DFT results

When three-coordinate oxygen vacancy neighboring titanium and magnesium in the polar HfO2 polymorph at a relative chemical potential Δμ(O) of −4.5 eV is calculated with DFT-HSE06 (remark: Fermi level 2 eV below the conduction edge), the energy of formation is 1.81 eV.